Calculated properties

Compound	Case	Functional	Remark	Result
gas-phase insertion Si(CH3)3(N(CH3)2) + SiHCl → CH3N(CH3)Si(CH3)2SiHClCH3	-	PW6B95-D3(BJ)//ωB97X-D3(BJ)	the same calculation in ωB97M-V missed its lab check on activation energies	activation enthalpy at 298 K (from separated reactants, singlet path) 34.7 kJ/mol
the gas-phase ligand exchange W((CH3)3CN)2(N(CH3)2)2 + Si2H6 → WH((CH3)3CN)2(N(CH3)2) + CH3N(CH3)SiH2SiH3	-	ωB97M-V//ωB97X-D3(BJ)	not checked against measurements	activation enthalpy at 298 K (from separated reactants, singlet path) 39.1 kJ/mol
metathesis reaction MoCl4 + GeH4 → MoHCl3 + GeH3Cl in the gas phase	-	CCSD(T)//ωB97X-D3(BJ)	not checked against measurements; its basis overbinds saddles with such heavy atoms, so the barrier is probably too low	activation enthalpy at 298 K (from separated reactants, triplet path) 103.8 kJ/mol
gas-phase protolysis Ir(EtCp)(CO)2 + CH3OH → Ir(CH3O)(CO)2 + EtCpH	EtCpH: 1-ethylcyclopentadiene	PW6B95-D3(BJ)//ωB97X-D3(BJ)	the same calculation in ωB97M-V missed its lab check on activation energies; the saddle lies below the separated products; part of the path wasn't followed, so the barrier may be higher	activation enthalpy at 298 K (from separated reactants, singlet path) 99.1 kJ/mol
the gas-phase abstraction Cu(P(CH3)3)(acac) + O → Cu(P(CH2)(CH3)2)(acac) + OH	acac: acetylacetonate	r2SCAN-D4//ωB97X-D3(BJ)	the same calculation in ωB97M-V missed its lab check on activation energies; the saddle lies below the separated products	activation enthalpy at 298 K (from separated reactants, triplet path) -168.4 kJ/mol
gas-phase reaction RhO2 → Rh + O2	-	CCSD(T)//PBE0-D3(BJ)	the same calculation in ωB97M-V missed its lab check on main-group barriers; the saddle lies below the separated products; a large T1 diagnostic; the program warned about an electronic state	activation enthalpy at 298 K (one step) 329.5 kJ/mol
the gas-phase abstraction MoO2(acac)2 + OH → MoO2(CH3C(O)CHC(CH2)O)(acac) + H2O	acac: acetylacetonate	PBE0-D3(BJ)//ωB97X-D3(BJ)	the same calculation in ωB97M-V missed its lab check on activation energies	activation enthalpy at 298 K (from separated reactants, doublet path) -25.7 kJ/mol
gas-phase abstraction Rh(MeCp)(chd) + NH2 → Rh(cyclo[C(CH2)CHCHCHCH])(chd) + NH3	chd: 1,3-cyclohexadiene	PBE0-D3(BJ)//ωB97X-D3(BJ)	the same calculation in ωB97M-V missed its lab check on activation energies	activation enthalpy at 298 K (from separated reactants, doublet path) 6.6 kJ/mol
bimolecular gas-phase abstraction step Cl + Zn(CH3)2 → Zn(CH2)(CH3) + HCl	-	PBE0-D3(BJ)//ωB97X-D3(BJ)	the same calculation in ωB97M-V missed its lab check on activation energies; the saddle lies below the separated products	activation enthalpy at 298 K (from separated reactants, doublet path) -41.8 kJ/mol
the gas-phase oxidative addition IrCp + NH3 → IrH(NH2)Cp	-	PBE0-D3(BJ)//ωB97X-D3(BJ)	the same calculation in ωB97M-V missed its lab check on activation energies; strong spin-orbit coupling is left out	activation enthalpy at 298 K (from separated reactants, singlet path) -83.6 kJ/mol
gas-phase ligand exchange Ta((CH3)3CN)(N(CH3)2)3 + SiH2Cl2 → TaH((CH3)3CN)(N(CH3)2)2 + SiHCl2N(CH3)2	-	ωB97M-V//ωB97X-D3(BJ)	not checked against measurements	activation enthalpy at 298 K (from separated reactants, singlet path) 19.7 kJ/mol
metathesis reaction TaHI4 + SiH4 → TaH2I3 + SiH3I in the gas phase	-	PW6B95-D3(BJ)//ωB97X-D3(BJ)	not checked against measurements	activation enthalpy at 298 K (from separated reactants, singlet path) 71.1 kJ/mol
protolytic elimination of CH3OH from Hf(CH3O)4 + CH3SH to form Hf(CH3O)3(CH3S) in the gas phase	-	r2SCAN-D4//ωB97X-D3(BJ)	the same calculation in ωB97M-V missed its lab check on activation energies; the saddle lies below the separated products	activation enthalpy at 298 K (from separated reactants, singlet path) 0.5 kJ/mol
protolytic elimination of HBr from SiBr4 + CH3CH2OH to form SiBr3OCH2CH3 in the gas phase	-	PW6B95-D3(BJ)//ωB97X-D3(BJ)	the same calculation in ωB97M-V missed its lab check on activation energies; part of the path wasn't followed, so the barrier may be higher	activation enthalpy at 298 K (from separated reactants, singlet path) 50.2 kJ/mol
protolytic elimination of HBr from SiH2Br2 + H2 to form SiH3Br in the gas phase	-	PW6B95-D3(BJ)//ωB97X-D3(BJ)	the same calculation in ωB97M-V missed its lab check on activation energies	activation enthalpy at 298 K (from separated reactants, singlet path) 201.0 kJ/mol
protolytic elimination of C2H6 from ZnH(C2H5) + H2 to form ZnH2 in the gas phase	-	PW6B95-D3(BJ)//ωB97X-D3(BJ)	the same calculation in ωB97M-V missed its lab check on activation energies	activation enthalpy at 298 K (from separated reactants, singlet path) 163.6 kJ/mol
the gas-phase abstraction B(CH3)3 + Cl → B(CH2)(CH3)2 + HCl	-	PW6B95-D3(BJ)//ωB97X-D3(BJ)	the same calculation in ωB97M-V missed its lab check on activation energies; a lower saddle may exist	activation enthalpy at 298 K (from separated reactants, doublet path) -28.7 kJ/mol
CuI + N2O → CuOI + N2 (O transfer, gas phase)	-	PW6B95-D3(BJ)//ωB97X-D3(BJ)	the same calculation in ωB97M-V missed its lab check on activation energies; spin-contaminated; a lower saddle may exist; a far lower saddle may exist	activation enthalpy at 298 K (from separated reactants, singlet path) 116.0 kJ/mol
the gas-phase oxidative addition MoBr4 + H2O → MoH(OH)Br4	-	r2SCAN-D4//ωB97X-D3(BJ)	the same calculation in ωB97M-V missed its lab check on activation energies; a lower saddle may exist	activation enthalpy at 298 K (from separated reactants, singlet path) 174.4 kJ/mol
the gas-phase protolysis HfFI3 + HI → HfI4 + HF	-	r2SCAN-D4//ωB97X-D3(BJ)	the same calculation in ωB97M-V missed its lab check on activation energies; the saddle lies below the separated products	activation enthalpy at 298 K (from separated reactants, singlet path) 36.8 kJ/mol
the gas-phase oxidative addition IrH(CO)3 + SiH2Cl2 → IrH(SiH2Cl)Cl(CO)3	-	r2SCAN-D4//ωB97X-D3(BJ)	the same calculation in ωB97M-V missed its lab check on activation energies	activation enthalpy at 298 K (from separated reactants, singlet path) 48.4 kJ/mol
metathesis reaction ZrCl4 + GeH4 → ZrHCl3 + GeH3Cl in the gas phase	-	PW6B95-D3(BJ)//ωB97X-D3(BJ)	not checked against measurements; the saddle lies below the separated products	activation enthalpy at 298 K (from separated reactants, singlet path) 130.5 kJ/mol
the gas-phase addition Mo((CH3)3CN)2Cl2 + BCl3 → Mo(BCl2NC(CH3)3)((CH3)3CN)Cl3	-	r2SCAN-D4//ωB97X-D3(BJ)	not checked against measurements	activation enthalpy at 298 K (from separated reactants, singlet path) 10.2 kJ/mol
homogeneous gas reaction in which MoBr4 oxidatively adds CH3CH2I to afford Mo(C2H5)Br4I	-	ωB97M-V//ωB97X-D3(BJ) (ωB97X-V for some structures)	this method missed its lab check on activation energies; spin-contaminated; backside and radical paths weren't searched	activation enthalpy at 298 K (from separated reactants, singlet path) 180.1 kJ/mol
the gas-phase ligand exchange Co(acac)2 + SiH(CH3)3 → CoH(acac) + Si(CH3)3(OC(CH3)(CHC(CH3)(O)))	acac: acetylacetonate	PW6B95-D3(BJ)//ωB97X-D3(BJ)	not checked against measurements; the saddle lies below the separated products	activation enthalpy at 298 K (from separated reactants, quartet path) 85.8 kJ/mol
homogeneous gas reaction in which Co(CO)3 oxidatively adds CH3OH to afford CoH(CH3O)(CO)3	-	ωB97M-V//ωB97X-D3(BJ)	this method missed its lab check on activation energies	activation enthalpy at 298 K (from separated reactants, doublet path) 94.0 kJ/mol
gas-phase protolysis WH2Cp2 + H2O2 → WH(OOH)Cp2 + H2	-	r2SCAN-D4//ωB97X-D3(BJ)	the same calculation in ωB97M-V missed its lab check on activation energies	activation enthalpy at 298 K (from separated reactants, singlet path) 171.7 kJ/mol
the gas-phase protolysis Rh(OH)2F4 + H2O → Rh(OH)3F3 + HF	-	ωB97M-V//ωB97X-D3(BJ)	this method missed its lab check on activation energies	activation enthalpy at 298 K (from separated reactants, quartet path) 38.5 kJ/mol
gas-phase addition W((CH3)3CN)2(N(CH3)2)2 + SiH2Cl2 → W(SiH2ClNC(CH3)3)((CH3)3CN)(N(CH3)2)2Cl	-	ωB97M-V//ωB97X-D3(BJ)	not checked against measurements	activation enthalpy at 298 K (from separated reactants, singlet path) 21.4 kJ/mol
protolytic elimination of CH4 from Ta(CH3)3Cl2 + HI to form Ta(CH3)2Cl2I in the gas phase	-	ωB97M-V//ωB97X-D3(BJ)	this method missed its lab check on activation energies	activation enthalpy at 298 K (from separated reactants, singlet path) 34.5 kJ/mol
gas-phase insertion Pt(CH3)3Cp + SiF2 → Pt(SiF2CH3)(CH3)2Cp	-	ωB97M-V//ωB97X-D3(BJ)	this method missed its lab check on activation energies; spin-contaminated	activation enthalpy at 298 K (from separated reactants, singlet path) 98.2 kJ/mol
gas-phase ligand exchange SiH(CH3)3 + Si(CH3)3(N(CH3)2) → SiH(CH3)2(N(CH3)2) + Si(CH3)4	-	PBE0-D3(BJ)//ωB97X-D3(BJ)	not checked against measurements	activation enthalpy at 298 K (from separated reactants, singlet path) 225.0 kJ/mol